DFT results

According to r2SCAN, monoclinic (P21/c) ZrO2 with Ga on 12.5% of the cation sites and compensating vacancies on 3.12% of the O sites (clamped to the polar phase's (111) plane at +2% biaxial strain, in its own lowest orientation, one quasi-random Zr28Ga4O62 cell) (remark: not checked against measurements; the polar phase is strongly distorted) has an energy relative to the polar o-phase (Pca2_1) film of 11.6 meV per formula unit.
According to r2SCAN+rVV10, the polar Pca2₁ phase of Hf₀.₅Zr₀.₅O₂ with 6.25 cat.% Ca and compensating vacancies on 3.12% of O sites (epitaxial constraint: polar phase (001), biaxial strain 0%, orientation of lowest energy for this phase, 1 SQS, Hf₁₅Zr₁₅Ca₂O₆₂) (remark: not checked against measurements) has an energy relative to the polar o-phase (Pca2_1) film of 0.0 meV per formula unit.
At the LDA level, charge-compensated Y-doped tetragonal HfO₂ (P42/nmc) with Y on 6.25% of cation sites and vacancies on 1.56% of O sites (epitaxial constraint: polar phase (111), biaxial strain +2%, orientation of lowest energy for this phase, 1 SQS, Hf₃₀Y₂O₆₃) (remark: the same calculation in r2SCAN+rVV10 missed its lab check; the tetragonal cell is distorted, and is tetragonal only on average) shows an energy relative to the polar o-phase (Pca2_1) film of 4.5 meV per formula unit.
According to HSE06 on r2SCAN+rVV10 geometries, tetragonal (P42/nmc) Hf0.5Zr0.5O2 with Sr on 3.12% of the cation sites and compensating vacancies on 1.56% of the O sites (clamped to the polar phase's (111) plane at -2% biaxial strain, in its own lowest orientation, one quasi-random Zr16Hf15SrO63 cell) (remark: the same calculation in r2SCAN+rVV10 missed its lab check; the tetragonal cell is distorted, and is tetragonal only on average) has an energy relative to the polar o-phase (Pca2_1) film of 10.0 meV per formula unit.
At the r2SCAN level, monoclinic (P21/c) Hf0.5Zr0.5O2 with Y on 6.25% of the cation sites and Ta on 6.25% of the cation sites (clamped to the polar phase's (001) plane at 0% biaxial strain, in its own lowest orientation, one quasi-random Hf14Zr14Y2Ta2O64 cell) (remark: not checked against measurements) shows an energy relative to the polar o-phase (Pca2_1) film of -41.4 meV per formula unit.
At the r2SCAN+rVV10 level, ZrO₂ + 6.25 at.% Lu (cation basis), orthorhombic Pbca, antipolar, with 1.56% of O sites empty to balance the dopant charge (epitaxial constraint: polar phase (001), biaxial strain +2%, orientation of lowest energy for this phase, 1 SQS, Zr₃₀Lu₂O₆₃) (remark: not checked against measurements) shows an energy relative to the polar o-phase (Pca2_1) film of -19.3 meV per formula unit.
According to PBEsol, tetragonal (P42/nmc) HfO2 with Sc on 12.5% of the cation sites and compensating vacancies on 3.12% of the O sites (clamped to the polar phase's (111) plane at 0% biaxial strain, in its own lowest orientation, one quasi-random Hf28Sc4O62 cell) (remark: the same calculation in r2SCAN+rVV10 missed its lab check; the tetragonal cell is distorted, and is tetragonal only on average) has an energy relative to the polar o-phase (Pca2_1) film of 11.3 meV per formula unit.
At the HSE06 on r2SCAN+rVV10 geometries level, Hf₀.₅Zr₀.₅O₂ + 6.25 at.% Sr (cation basis), orthorhombic Pbca, antipolar, with 3.12% of O sites empty to balance the dopant charge (epitaxial constraint: polar phase (001), biaxial strain -2%, orientation of lowest energy for this phase, 1 SQS, Hf₁₅Zr₁₅Sr₂O₆₂) (remark: not checked against measurements) shows an energy relative to the polar o-phase (Pca2_1) film of -50.8 meV per formula unit.
At the r2SCAN level, tin-doped tetragonal-phase ZrO₂ (P42/nmc), doping level 6.25% of cation sites (epitaxial constraint: polar phase (111), biaxial strain -2%, orientation of lowest energy for this phase, 1 SQS, Zr₃₀Sn₂O₆₄) (remark: the same calculation in r2SCAN+rVV10 missed its lab check; the tetragonal cell has distorted in this method) shows an energy relative to the polar o-phase (Pca2_1) film of 1.4 meV per formula unit.
According to LDA, Al-doped m-HfO₂ (P21/c), 12.5 cat% Al, with 3.12% compensating O vacancies (epitaxial constraint: polar phase (001), biaxial strain -2%, orientation of lowest energy for this phase, 1 SQS, Hf₂₈Al₄O₆₂) (remark: not checked against measurements; a more distorted form of the stress-free polar phase is lower) has an energy relative to the polar o-phase (Pca2_1) film of -74.0 meV per formula unit.
According to LDA, tetragonal ZrO₂ (P42/nmc) (-2% biaxial strain relative to the polar phase's (101) plane, lowest-energy orientation for this phase) (remark: the same calculation in r2SCAN+rVV10 missed its lab check) has an energy relative to the polar o-phase (Pca2_1) film of 6.0 meV per formula unit.
According to r2SCAN+rVV10, HfO₂ + 6.25 at.% Er (cation basis), orthorhombic Pbca, antipolar, with 1.56% of O sites empty to balance the dopant charge (epitaxial constraint: polar phase (111), biaxial strain -2%, orientation of lowest energy for this phase, 1 SQS, Hf₃₀Er₂O₆₃) (remark: not checked against measurements) has an energy relative to the polar o-phase (Pca2_1) film of -17.8 meV per formula unit.
According to r2SCAN, Ga-doped m-ZrO₂ (P21/c), 6.25 cat% Ga, with 1.56% compensating O vacancies (epitaxial constraint: polar phase (001), biaxial strain -2%, orientation of lowest energy for this phase, 1 SQS, Zr₃₀Ga₂O₆₃) (remark: not checked against measurements) has an energy relative to the polar o-phase (Pca2_1) film of -35.7 meV per formula unit.
According to PBEsol, Gd-doped m-HfO₂ (P21/c), 12.5 cat% Gd, with 3.12% compensating O vacancies (epitaxial constraint: polar phase (111), biaxial strain +2%, orientation of lowest energy for this phase, 1 SQS, Hf₂₈Gd₄O₆₂) (remark: not checked against measurements) has an energy relative to the polar o-phase (Pca2_1) film of 4.5 meV per formula unit.
According to LDA, tetragonal Hf₀.₅Zr₀.₅O₂ (P42/nmc) (epitaxial constraint: polar phase (101), biaxial strain +2%, orientation of lowest energy for this phase, 1 SQS, Hf₁₆Zr₁₆O₆₄) (remark: the same calculation in r2SCAN+rVV10 missed its lab check; the tetragonal cell is distorted, and is tetragonal only on average) has an energy relative to the polar o-phase (Pca2_1) film of 28.7 meV per formula unit.
According to HSE06 on r2SCAN+rVV10 geometries, HfO₂ + 6.25 at.% Gd (cation basis), orthorhombic Pbca, antipolar, with 1.56% of O sites empty to balance the dopant charge (epitaxial constraint: polar phase (111), biaxial strain +1%, orientation of lowest energy for this phase, 1 SQS, Hf₃₀Gd₂O₆₃) (remark: not checked against measurements) has an energy relative to the polar o-phase (Pca2_1) film of -10.1 meV per formula unit.
According to r2SCAN+rVV10, ZrO₂ + 6.25 at.% La (cation basis), orthorhombic Pbca, antipolar, with 1.56% of O sites empty to balance the dopant charge (epitaxial constraint: polar phase (111), biaxial strain +2%, orientation of lowest energy for this phase, 1 SQS, Zr₃₀La₂O₆₃) (remark: not checked against measurements) has an energy relative to the polar o-phase (Pca2_1) film of -5.1 meV per formula unit.
At the HSE06 on r2SCAN+rVV10 geometries level, the polar Pca2₁ phase of Hf₀.₅Zr₀.₅O₂ with 12.5 cat.% Al and compensating vacancies on 3.12% of O sites (epitaxial constraint: polar phase (001), biaxial strain 0%, orientation of lowest energy for this phase, 1 SQS, Hf₁₄Zr₁₄Al₄O₆₂) (remark: not checked against measurements; a more distorted form of the stress-free polar phase is lower; the best-oriented polar phase is strongly distorted) shows an energy relative to the polar o-phase (Pca2_1) film of 0.0 meV per formula unit.
According to r2SCAN+rVV10, ZrO₂ + 6.25 at.% Sr (cation basis), orthorhombic Pbca, antipolar, with 3.12% of O sites empty to balance the dopant charge (epitaxial constraint: polar phase (001), biaxial strain -2%, orientation of lowest energy for this phase, 1 SQS, Zr₃₀Sr₂O₆₂) (remark: not checked against measurements) has an energy relative to the polar o-phase (Pca2_1) film of -52.0 meV per formula unit.
According to HSE06 on r2SCAN+rVV10 geometries, antipolar orthorhombic (Pbca) HfO2 with Sc on 6.25% of the cation sites and compensating vacancies on 1.56% of the O sites (clamped to the polar phase's (001) plane at -1% biaxial strain, in its own lowest orientation, one quasi-random Hf30Sc2O63 cell) (remark: not checked against measurements) has an energy relative to the polar o-phase (Pca2_1) film of -17.5 meV per formula unit.
According to LDA, Ti:HfO₂ in the non-polar Pbcn phase, 12.5% Ti on cation sites (epitaxial constraint: polar phase (001), biaxial strain 0%, orientation of lowest energy for this phase, 1 SQS, Hf₂₈Ti₄O₆₄) (remark: not checked against measurements) has an energy relative to the polar o-phase (Pca2_1) film of 99.1 meV per formula unit.
According to PBEsol, Sr-doped m-HfO₂ (P21/c), 6.25 cat% Sr, with 3.12% compensating O vacancies (epitaxial constraint: polar phase (001), biaxial strain +2%, orientation of lowest energy for this phase, 1 SQS, Hf₃₀Sr₂O₆₂) (remark: not checked against measurements) has an energy relative to the polar o-phase (Pca2_1) film of -51.0 meV per formula unit.
According to r2SCAN+rVV10, monoclinic (P21/c) ZrO2 with Ce on 6.25% of the cation sites (clamped to the polar phase's (001) plane at +3% biaxial strain, in its own lowest orientation, one quasi-random Zr30Ce2O64 cell) (remark: not checked against measurements) has an energy relative to the polar o-phase (Pca2_1) film of -82.9 meV per formula unit.
According to LDA, Hf₀.₅Zr₀.₅O₂ + 6.25 at.% Er (cation basis), orthorhombic Pbca, antipolar, with 1.56% of O sites empty to balance the dopant charge (epitaxial constraint: polar phase (001), biaxial strain +2%, orientation of lowest energy for this phase, 1 SQS, Hf₁₅Zr₁₅Er₂O₆₃) (remark: not checked against measurements) has an energy relative to the polar o-phase (Pca2_1) film of -24.1 meV per formula unit.